Simulation summary

Al35SiAs36 (P-3m1)
functional: PBEsol
K0: 90 GPa

V5C2 (P-1)
functional: r2SCAN
K0: 233 GPa